DFT results

| Compound | Symmetry | System | Method | Remark | Result |
|---|---|---|---|---|---|
| AuAg | #74 | (001)-oriented surface, thickness t = 10.1 Å | PBEsol | doubtful | E_vac − E_F 4.72 eV |
| Sr5Se4Te | I4/m | (001) surface, 9.4 Å film | r2SCAN+D3(BJ) | - | ionization potential (IP) 4.68 eV |
| V6AuSi | Pm-3 | neutral Au-on-V antisite, 32-atom cell, from the pure elements | r2SCAN | doubtful | E_form 0.80 eV |
| Nb3Au2 | I4/mmm | - | HISS | - | computed VBM–CBM gap 0.00 eV |
| Au₅Zn₂ | #15 | - | PBEsol | - | lowest Γ-point phonon frequency excluding acoustic modes (imaginary reported as negative) 34.29 cm-1 |
| Hf₂Si | - | slab cut parallel to the (100) plane, ca. 10 Å thick, outermost hafnium exchanged for niobium | vdW-DF-cx | - | electronic density of states near the Fermi level (within about 0.2 eV) 0.944 states/eV per atom |
| La5Pb3S | P63/mcm | Ga substituting for Pb, 1 in 12 | PBEsol | - | electronic density of states near the Fermi level (within about 0.4 eV) 0.826 states/eV per atom |
| Mg₄Pt₂Ga₃ | - | slab cut parallel to the (100) plane, film thickness ~14 Å, plane indexed on the ordered lattice, Al replacing the outermost Mg atoms | rVV10 | - | electronic density of states near the Fermi level (within about 0.2 eV) 0.358 states/eV per atom |
| FrAgS | #63 | - | PET-MAD-S 1.6 (machine-learned potential) | without LO-TO splitting | top zone-centre optical mode 307 cm-1 |
| Li3Ba2NbN4 | C2/c | - | HSE06 | - | computed direct band gap 3.563 eV |
| tetragonal scheelite BiVO₄ | #88 | As_V, 1 in every 4 substituted | PBEsol | - | unit-cell parameter a 5.104 Å; cell parameter along the c axis 11.59 Å; mean dopant-site bond length (CN = 4) 1.711 Å; change in average atomic volume 0.024 % |
| NiCuF₆ | #148 | (112̄0)-oriented surface, thickness t = 12.2 Å | r2SCAN | doubtful: the cells may be in different spin or electronic states, so their differences needn't come from the stated change | E_vac − E_F 9.24 eV |
| LaY₃Zr₄O₁₄ | #166 | - | SevenNet-0 (machine-learned potential) | - | average volume per atom 13.8 A^3/atom |
| Tl3CO3F | P63/m | Hg substituting for Tl, 1 in 12 | PBEsol | doubtful | total spin magnetic moment of the cell 0.500 μB; max. atomic spin moment m_s 0.104 μB |
| Sr2As | I4/mmm | Ge substituting for As, 1 in 10 | PBEsol | - | ΔE_sub 1.10 eV |
| Ba₂OHI | #12 | - | PBEsol | - | electron effective mass m* 1.12 m0 |
| Rh₂Ga₂Ge | #164 | (101̄0)-oriented surface, thickness t = 10.7 Å | N12 | - | E_vac − E_F 4.23 eV |
| La₂Co₃NiSi₄ | #115 | - | BEEF-vdW | - | electronic density of states near the Fermi level (within about 0.4 eV) 0.765 states/eV per atom; spin polarization around the Fermi energy 7.38 %; max. atomic spin moment m_s 0.800 μB |
| H₂MnOCl₂ | #62 | (100)-oriented surface, thickness t = 8.9 Å | HSE12 | - | computed VBM–CBM gap 5.17 eV |
| ordered PbS₀.₅Te₀.₅ | #2 | neutral Te_Pb (next to 2 S and 4 Te), calculated in a cell of 32 atoms | HSE06 | - | computed widest band gap in the vicinity of the Fermi level 0.670 eV; computed HOMO-LUMO gap 0.670 eV |
| La₂GaAl₂Ge | #187 | (112̄0)-oriented surface, thickness t = 6.5 Å | PBEsol | - | surface formation energy 1.31 J/m² |
| delafossite PdCoO2 | R-3m | Rh substituting for Pd, 1 in 7 | HSE06 | - | electronic density of states near the Fermi level (within about 0.4 eV) 0.084 states/eV per atom |
| NiAs-type SnCu | #194 | Au_Cu, 1 in every 16 substituted | MACE-MPA-0 (machine-learned potential) | - | ΔE_sub -0.34 eV |
| PbO | #186 | freestanding sheet, 4L | TASK | - | electron effective mass m* 0.59 m0 |